Ca2NiO4 (space group #139) by r²SCAN+U -> L* (CIELAB colour) 55, CIELAB a* -13, b* value -1, CIELAB chroma C* 13
PdTa2Ti (space group #99) by r2SCAN -> ρ × λ (worst axis) 14.7 ×10⁻¹⁶ Ω m²
Ag2GeLa2Si (space group #156) by r2SCAN -> Drude plasma energy ħΩ_p 1.32 eV, root-mean-square Fermi velocity 3.71 ×10⁵ m/s, electrical resistivity times electron MFP 123 ×10⁻¹⁶ Ω m², lowest plasma frequency ω_p 0.74 eV, largest principal value of ω_p 1.53 eV, product of bulk resistivity and mean free path (ρ_0λ) along the optimal axis 95.9 ×10⁻¹⁶ Ω m²
AcIrO6Sc (space group #149) by r2SCAN -> enthalpy of formation -2.5 eV atom⁻¹
Ba4IPt2 (space group #166) by r²SCAN+rVV10 -> imaginary dielectric function ε_2 (interband only) at 3 eV 3.3, imaginary dielectric function ε_2 (interband only) at 5 eV 3.4
Au3RhSn4Sr2 (space group #115) by r2SCAN -> density 9.13 g/cm^3
F8Li2Pu (space group #12) by r2SCAN -> electron m* (∥ b) 8.4 m₀
PuRu2Sn (space group #225) by r2SCAN -> shortest Pu–Ru distance 2.86 angstrom, shortest Ru–Sn distance 2.86 angstrom
bismuth scandate (space group #14) by r2SCAN -> shear modulus 47.9 GPa, Young's modulus 120 GPa, Poisson coefficient 0.26, density 7.16 g/cm^3, bulk modulus 80.1 GPa, universal anisotropy index (5G_V/G_R + K_V/K_R − 6) 0.67
ZrZn5 (space group Cmmm) by r2SCAN -> mean ε2 over 800–2500 nm (interband only, no Drude term) 28
K3Na2P3Sn (space group #64) by r²SCAN+rVV10 -> slope of E_g versus pressure 134 meV/GPa, calculated dE_g/d ln V -3.47 eV, calculated rate of change of the minimum vertical gap with the natural logarithm of volume -2.85 eV, bulk modulus 25.9 GPa
BaBr5Pt (space group #15) by r²SCAN+rVV10 -> 5p-projected electron count per Ba site in the occupied bands 6.0, normalized first moment of the occupied Ba 5p projected density of states about E_F -13.01 eV, 5d-projected electron count per Pt site in the occupied bands 8.5, normalized first moment of the occupied Pt 5d projected density of states about E_F -3.41 eV, 4p-projected electron count per Br site in the occupied bands 5.4, normalized first moment of the occupied Br 4p projected density of states about E_F -2.93 eV